| formula | space group | theory | perceptual lightness L* | redness (a*) | CIE b* | C* (CIELAB color) |
|---|---|---|---|---|---|---|
| SnPd8Mg2 | No. 12 | r2SCAN | 81 | 0.00 | 4 | 4 |
| Zr5Si | Cmmm | r2SCAN | 80 | 0.00 | 4 | 4 |
| Sn4CuPtLa2 | No. 38 | r2SCAN | 77 | 3 | 1 | 3 |
| Ni8Al2Sn | C2/m | r2SCAN | 81 | -1 | 9 | 9 |
| Al3CuCa2 | No. 194 | r2SCAN | 81 | -1 | -3 | 3 |
| In2Ba3Ge2 | No. 71 | r2SCAN | 72 | -1 | -2 | 2 |
| Zn2FeV | No. 139 | r2SCAN | 77 | -1 | 2 | 3 |
| Ga7PdLa2 | No. 99 | r2SCAN | 82 | 0.00 | 2 | 2 |
| Ir3NiZr2Si4 | No. 115 | r2SCAN | 75 | 4 | -1 | 4 |
| AgSr2Si3 | No. 69 | r2SCAN | 69 | -2 | -6 | 7 |
| GaZr2Sc | No. 123 | r2SCAN | 82 | 4 | 8 | 9 |
| NiZrSb | No. 187 | r2SCAN | 74 | -4 | 5 | 6 |
| Sn2Mg4Ba | No. 136 | r2SCAN | 81 | -1 | 1 | 1 |
| GaAu3La2 | No. 44 | r2SCAN | 76 | -3 | 9 | 9 |
| Al4ZnNi5 | No. 123 | r2SCAN | 69 | 7 | -4 | 8 |
| ZnIn5 | C2/m | r2SCAN | 96 | 0.00 | 0.00 | 0.00 |